DFT results

compound; functional; electron barrier from the first layer into the second [eV]; hole barrier from the first layer into the second [eV]; theoretical first layer's gap [eV]; theoretical second layer's gap [eV]
interface of GaP0.4375As0.5625 with Al0.875In0.125As grown on GaAs(001); HSE06 + SOC; -0.104; 0.301; 1.672; 1.869